DFT results

[hybrid DFT (HSE06)] PdLaNaO3 [C2/m]: atomic volume = 14.3 A^3/atom